ωB97X-D3(BJ) gives gaseous GaMe2(SiCl3)⁻ (doublet, anion of: dimethyl(trichlorosilyl)gallium) a distance from central Ga to ligand C of 2.018 Å, a Ga–Si distance of 2.423 Å, a ∠C–Ga–C of 114 ° and a bond angle ∠(C–Ga–Si) of 109 °.
DD-RSH-CAM gives a nickel interstitial defect (Ni_{i}) in disilicon dinitride oxide (Cmc2_1) (remark: a lower state may be missing; this method missed its lab check on levels) a no-phonon line energy for electron trapping by the defect in charge state +2 of 4.82 eV, an E_rel (e⁻ capture at q = +2) of 0.82 eV, a ⟨ħω⟩ (e⁻ capture, initial q = +2) of 88 meV, a lower bound on the HR factor for electron capture at charge +2 of 9.4, a classical electron capture barrier ΔEb (initial charge +2) of 4.84 eV and a peak photon energy emitted if electron capture by the +2 charge state is radiative of 3.99 eV.
optB88-vdW//rev-vdW-DF2 gives the adsorbate cyclo[CH(SiI)CHCHCHCH] on a NiSi(111) slab with Ni and Si both in the terminating layer (remark: the same calculation in rev-vdW-DF2 missed its lab check) a formation energy relative to HI(g), SiH4(g), CH4(g) and H2(g) of 3.26 eV.
r2SCAN ΔSCF on r2SCAN+rVV10 geometries gives an O atom (in C3H5O; bonded to C, and to Si of the surface) of reacted EtCOOH (split into C3H5O (on Co and Si) and OH (on Si)) on uncovered (111) face of CoSi2 with a terminal silicon–cobalt–silicon trilayer (coverage 0.91 × 10¹⁴ cm⁻²) (remark: its lab check passed, but had no case like this; other products may be lower) an EB(O 1s) (EF = 0, calibrated to one experimental line) of 531.70 eV.
transition-state theory on r2SCAN+rVV10 predicts that HfCl4 adsorbed on a full inhibitor layer of pyridine (bound by pyridine → C5H4N* + ½ H2; 4.6 per nm²) on clean Mo(110) (A = 1.54 nm², P = 10 Pa) (remark: not checked against measurements; with estimated vibrations) has a lg θeq for molecular adsorption at 250 °C, with no reactions considered of -9.4.
transition-state theory on ωB97M-V//r2SCAN+rVV10 predicts that the etch step (*O)2SiF2 + HF(g) + H2O(g) → (*O)SiF3 + *OH + H2O(g) (HF breaking the Si-O back bond, with H2O as the proton's relay; once the site has reacted with 1 HF) on amorphous SiO2 surface with an OH density of 4.1 nm⁻² (initial first coordination shell of one Si: F at 1.57, 1.58 Å and O at 1.59, 1.61 Å, in-plane cell area 1.45 nm²) (remark: r2SCAN+rVV10 missed its lab check on barriers; one patch of a glass that a learned potential made; one site of one small amorphous model; the products lie above the transition state; the surface is metastable, as it has a lower form) has a log10 k_ads→TS (s⁻¹) at 25 °C, adsorbed state as reactant of 1.7, a log10 k_ads→TS (s⁻¹) at 250 °C, adsorbed state as reactant of 5.7 and a log10 k_ads→TS (s⁻¹) at 600 °C, adsorbed state as reactant of 7.7.
scalar-relativistic MP2 predicts that an isolated neutral Sr–I atom pair (head-on impact, CM-frame energies, lowest electronic state obtained) (remark: not checked against measurements) has an apsis of the collision at 1 eV of 2.220 Å, an apsis of the collision at 3 eV of 2.119 Å, an apsis of the collision at 10 eV of 1.906 Å, an apsis of the collision at 30 eV of 1.621 Å, an apsis of the collision at 100 eV of 1.266 Å and an apsis of the collision at 300 eV of 0.966 Å.
RPBE//rev-vdW-DF2 predicts that the reaction Cu(cyclo[CH2CH2CHCHCH2CHCHCH])(hfac)* → Cu(hfac)* + cyclo[CH2CH2CHCHCH2CHCHCH]* on Cu(111) (hfac: hexafluoroacetylacetonate) (remark: no saddle, as the path falls straight to the products) has a peak energy of the proposed reaction pathway with respect to the adsorbed reactant of 0.05 eV.
transition-state theory on RPBE-D3(0) on r2SCAN+rVV10 geometries gives one Br atom on free-standing monolayer h-BN with a divacancy (remark: not checked against measurements; bonds of the sheet break open; only between two bound sites, not for getting free; leaving the opening costs more; rough, by a factor of ten or more; no tunnelling) a log₁₀ of the rate in s⁻¹ of crossing the membrane's permeation barrier from the landing site (T = 25 °C) of -3.2 and a log₁₀ of the rate in s⁻¹ of crossing the membrane's permeation barrier from the landing site (T = 400 °C) of 5.4.
r2SCAN + defect scattering theory predicts that carbon displaced off-center from the aluminum lattice site in Pd2Al3 (P-3m1) (Al 1a site) (remark: not checked against measurements) has a Tr(Δρ0)/(3c) (c → 0) of 13.4 μΩ cm per at.%, a Δρ0,a/c in the dilute limit of 9.81 μΩ cm per at.% and a c-axis residual resistivity per atomic percent in the dilute limit of 20.6 μΩ cm per at.%.
r2SCAN+rVV10 gives polar orthorhombic (Pca21) ZrO2 with Sc on 6.25% of the cation sites and compensating vacancies on 1.56% of the O sites (clamped to the polar phase's (111) plane at +1% biaxial strain, in its own lowest orientation, one quasi-random Zr30Sc2O63 cell) an average QTAIM atomic charge of Sc of 2.12 e, an average QTAIM atomic charge of Zr of 2.69 e and an average QTAIM atomic charge of O of -1.35 e.
HSE06 ΔSCF on r2SCAN geometries predicts that an O atom (of a hydroxyl; neighbours Ga at 1.96 Å (which has 5 O), Ga at 1.98 Å (5 O); H at 0.969 Å; 0.97 Å from the defect) at interstitial H (charge -1; as a hydroxyl; nearest metals Ga at 2.3 Å, Ga at 2.4 Å, Ga at 2.4 Å, Ga at 2.9 Å and Ga at 3.0 Å) in amorphous Ga-Zn oxide (Ga:Zn = 5:1) (remark: a learned potential made the glass; metals trap two of the electrons, and in HSE06 such forms are almost never as stable as charge +1; without the cell's charged background, about 0.2 eV higher per unit of positive charge) has a ΔEB(O 1s) with respect to the pristine-film O average of 0.38 eV.
DFT-r2SCAN gives a sulfur dopant on a carbon site (SC) in 4H-silicon carbide (h configuration on the C sublattice, M(q = +2) = 0 μ_B, M(q = +1) = 1 μ_B) (remark: from an extrapolated curve; such barriers missed their lab check, and real ones can be far lower) a classical barrier for electron capture at charge state +2 (configuration-coordinate diagram) of 0.01 eV, a Marcus-theory energy barrier to electron capture, initial charge +2 of 0.00 eV and a Marcus-theory energy barrier to hole capture, initial charge +1 of 1.26 eV.
HSE06 on r2SCAN geometries (VASP) predicts that substitutional Mg on the In site at the (111) intrinsic stacking fault in indium arsenide (F-43m) (charge state -1) (remark: not checked against measurements; uncertain by about 0.005 eV from the potential step across the fault) has a dopant segregation energy at the site closest to the fault plane, taken from the side of the polar fault with the lower dopant energy, negative values meaning segregation is favored of 0.007 eV and a dopant segregation energy at the most favorable site near the fault, taken from the side of the polar fault with the lower dopant energy, negative values meaning segregation is favored of -0.006 eV.
DFT-r2SCAN gives an In atom (neighbours O at 2.11, 2.12, 2.24, 2.25, 2.25, 2.41 and 2.52 Å; nearest metal Ga at 3.01 Å; 4.79 Å from the defect) at an O vacancy (charge +1; the missing O was bonded to 3 In and 1 Ga; nearest metals In at 2.1 Å, In at 2.2 Å, In at 2.5 Å, Ga at 3.2 Å and Ga at 3.2 Å) in amorphous In-Ga-O with In:Ga = 1:1 (remark: a learned potential made the glass; this form is never the stable one in HSE06) a s-channel spin population in the atom's projector augmented-wave sphere of 0.005 electrons, an atomic p spin population (PAW sphere) of 0.002 electrons and a d-orbital spin population in the atom's PAW sphere of 0.000 electrons.
r2SCAN ΔSCF predicts that an In atom (with a share of the trapped electrons; neighbours O at 2.10, 2.14, 2.21 and 2.57 Å; nearest metal Ga at 2.67 Å; 1.56 Å from the defect) at an O vacancy holding one H (charge -1; as H on metal; the missing O was bonded to 1 In and 2 Ga; nearest metals Ga at 1.5 Å, In at 1.6 Å, Ga at 2.3 Å, Ga at 3.3 Å and Zn at 3.6 Å) in amorphous indium gallium zinc oxide with an atomic ratio of In:Ga:Zn = 1:4:1 (remark: not checked against measurements; a learned potential made the glass; metals trap two of the electrons, and in HSE06 such forms are almost never as stable as charge +1; without the cell's charged background, about 0.2 eV higher per unit of positive charge) has a ΔEB(In 3d) with respect to the pristine-film In average of -0.35 eV.
r2SCAN + Boltzmann transport with a constant mean free path gives Y2Ir3Ge5 (Ibam) (r2SCAN-optimized geometry with lattice parameters c < a < b) (remark: this method missed its lab check; the bands' parts of the mean Hall coefficient nearly cancel, so unequal scattering could change even its sign) an ordinary RH (B ∥ a, B → 0, 295 K) of 2.84 ×10⁻¹⁰ m³/C, an ordinary low-field Hall coefficient RH for B ∥ b at 295 K (negative for electrons) of -0.125 ×10⁻¹⁰ m³/C, an initial slope dρ_H/dB of the ordinary Hall resistivity at 295 K for B ∥ c (negative if electron-like) of 8.68 ×10⁻¹⁰ m³/C and a directional mean of the ordinary Hall coefficient for ωcτ ≪ 1 at 295 K (RH < 0 for electrons) of 3.80 ×10⁻¹⁰ m³/C.
RPBE ΔSCF on r2SCAN+rVV10 geometries predicts that a C atom (bonded to 3 H and N; one of 2 alike) of intact adsorbed SiMe3(NMe2) on bare, distorted (100) surface of cubic TaN (coverage 0.65 × 10¹⁴ cm⁻²) (remark: not checked against measurements; the thin slab distorts; the surface is metastable, as it has a lower form; the slab is probably too thin, so it may be 0.4 eV off; at best metastable, as a reacted form is lower; the hole is probably overscreened in this small cell) has a C 1s core-level shift vs. C bound to 3 H and N in gas-phase DMATMS after adding the work function of the adsorbate-free surface of -1.05 eV.
ωB97X-D3(BJ) gives the gas-phase Ga(C2H5)3 + BH3 ligand-exchange product complex before dissociation into GaH(C2H5)2 and BH2CH2CH3 (in the singlet electronic state) a d(Ga–C) for the bond broken by the reaction of 3.31 Å, a Mayer bond order of the Ga–C bond broken in the reaction of 0.00, a d(B–H) for the bond broken by the reaction of 1.30 Å, a Mayer bond order of the B–H bond broken in the reaction of 0.53, a Ga–H distance (bond formed in the reaction) of 1.78 Å and a Mayer bond order (MBO) of the Ga–H bond created during the reaction of 0.41.
harmonic transition-state theory on RPBE//rev-vdW-DF2 gives the reaction Ru(CH3)Cp(CO)2* → Ru(CH3)Cp(CO)* + CO* on Ru(0001) (remark: the saddle has no imaginary mode on a rigid slab; it probably has a faster way to split) a 200 °C forward rate constant, log10(k/s⁻¹) of 13.0, a 300 °C forward rate constant, log10(k/s⁻¹) of 13.1, a 400 °C forward rate constant, log10(k/s⁻¹) of 13.1, a log10 of the reverse rate coefficient in s⁻¹ per surface site at 300 °C, for unit coverages of the reacting species of 4.9 and a base-10 logarithm of the reactive sticking coefficient at 300 °C of -2.5.
r2SCAN on r2SCAN+rVV10 geometries gives an O atom (in C2F3O2; bonded to C; accepting an H bond from O) of the adsorbed product of the step OH* + CF3COOH → O2CCF3* + H2O on (0001)-oriented α-Al2O3 with its surface hydroxylated to 15.3 bridging OH per nm² (coverage 0.73 × 10¹⁴ cm⁻²) (remark: the product may have lower forms) a ground-state Bader charge of O of -1.17 e.
r2SCAN on HSE06 geometries gives a carbon–oxygen defect pair (C_{Si}–O_{i}) in beta-silicon nitride (P6_3/m) (charge -1, spin 1/2, about C1 symmetry, nucleus: Si with 4 N at 1.71 to 1.75 Å, 1.71 Å from the atom with the most spin) (remark: this charge is never the stable one) a site spin magnetisation (Voronoi-cell integration) of 0.004 electrons.
r2SCAN+rVV10 predicts that an isolated Pt adatom on Pt(100) has a d_min(adatom–Pt) at the saddle point of the lowest-energy hopping path of 2.45 Å, a transition-state height above the clean surface's topmost atom, for the lowest-barrier hop of 1.87 Å, a QTAIM (Bader) charge at the saddle point of the lowest-barrier hop of -0.06 e and an adatom spin moment magnitude (Hirshfeld) at the lowest-barrier hopping saddle point of 0.00 μ_B.
transition-state theory with Eckart tunneling on PBE0-D3(BJ)//ωB97X-D3(BJ) predicts that the gas-phase oxidative addition of Si2H6 to PtCl2(CO) to form Pt(SiH3)2Cl2(CO) (remark: the same calculation in ωB97M-V missed its lab check on rates; in ωB97M-V at 300 °C it's limited by collisions, so only an upper bound; overstated, as the saddle lies below the reactants; may be far slower at low pressure) has a base-10 logarithm of the limiting high-pressure rate constant k∞ in cm³ molecule⁻¹ s⁻¹ at 100 °C of -9.5, a base-10 logarithm of the limiting high-pressure rate constant k∞ in cm³ molecule⁻¹ s⁻¹ at 200 °C of -9.5, a base-10 logarithm of the limiting high-pressure rate constant k∞ in cm³ molecule⁻¹ s⁻¹ at 300 °C of -9.4 and a base-10 logarithm of the limiting high-pressure rate constant k∞ in cm³ molecule⁻¹ s⁻¹ at 400 °C of -9.5.
DFT-r2SCAN gives InAs (F-43m) with S on 1.56% of the As sites (2.8×10²⁰ cm⁻³) (periodic array of neutral dopants, at the undoped r2SCAN+rVV10 lattice, no spin-orbit coupling) (remark: not checked against measurements) a number of conduction electrons per impurity atom of 1.
ωB97M-V//r2SCAN+rVV10 predicts that the reaction Zr* + 4 F* + 3 CH4(g) → Zr vacancy + ZrF(CH3)3(g) + 3 HF(g) at a top Zr atom (originally bonded to already come out onto the surface, 6.4 Å from its site, and has 6 F) on surface-fluorinated monoclinic ZrO2(-111) (F coverage: 18.0 atoms/nm²) (rebuilt surface structure, A_cell = 1.33 nm²) (remark: r2SCAN+rVV10 missed its lab check on which materials etch; the surface has many rebuilt forms, and lower ones may exist; the surface is metastable, as it has a lower form) has an energy change of the overall reaction per etched atom of 9.82 eV.
RPBE predicts that Ti at the coincidence interface of Rh(111) with N-terminated TiN(111) (one solute atom per 1.00 nm², matched at 16:13 surface cells, rotated by 13.9°, TiN strained by -0.4% and -0.4%) (remark: the same calculation in r2SCAN missed its lab check; an idealized interface, with no sites tried inside the TiN) has a Rice-Wang embrittlement energy per solute atom, signed negative for embrittlers and positive for cohesion enhancers, solute ending up on the TiN fracture surface of 0.07 eV.
r2SCAN+rVV10 gives the reaction Si2H6(g) → SiH3* + SiH3* (dissociative adsorption) at the two atoms of one dimer (bare Si and bare Si) on Si0.25Ge0.75(001)-(2×1) with H background coverage around the reaction site (cell cross-section 2.51 nm² parallel to the surface) (remark: not checked against measurements; one random arrangement of the alloy) a ΔE_ads before reaction (negative if bound) of -0.44 eV and a product energy referenced to the separated reactants of -2.63 eV.
DFT-r2SCAN gives calcium- and hafnium-codoped wurtzite GaN, with 25% and 25% of cation sites occupied, respectively (cell and ions relaxed to zero stress, one Ga24Ca12Hf12N48 SQS cell, single ferroelectric domain) (remark: the same calculation in r2SCAN+rVV10 missed its lab check) a piezoelectric modulus d33 of 22.8 pm/V, a piezoelectric modulus d31 of -8.9 pm/V, a piezoelectric modulus d15 of -3.7 pm/V and a d33,f (clamped film, along c) of 11.13 pm/V.
scalar-relativistic ωB97M-V predicts that an isolated neutral Li–Ge atom pair (lowest electronic state found, classical scattering, repulsive part of the potential, vs. center-of-mass energy) (remark: not checked against measurements) has a momentum transfer cross-section σmt at a collision energy of 100 eV of 1.67 Å², a momentum transfer cross-section σmt at a collision energy of 300 eV of 0.852 Å², a momentum transfer cross-section σmt at a collision energy of 1000 eV of 0.335 Å² and a momentum transfer cross-section σmt at a collision energy of 3000 eV of 0.127 Å².
PBE0-D3(BJ)/SMD//B3LYP-D4 predicts that Ge–Ge bond cleavage in Ge(GeH3)(OH)2-GeH3 (Ge cluster model) by H2O, assisted by HF, in aqueous solution (direct mechanism with no adduct intermediate, 3 additional explicit waters, etchant concentration 1 mol/L) (remark: this method missed its lab check; the change with temperature is unreliable; ωB97M-V's barriers for Ge and SiGe are far above those from measured etch rates) has a per-bond log10 TST rate (rate in s⁻¹) for 1 M etchant at T = 80 °C of -9.6.
CCSD(T)//PBE0-D3(BJ) predicts that the gas-phase reaction MoO2(acac)2 + H2 → MoO2H(acac) + Hacac (acac: acetylacetonato) (remark: not checked against measurements) has an enthalpy change of the reaction at 298 K of 119.8 kJ/mol.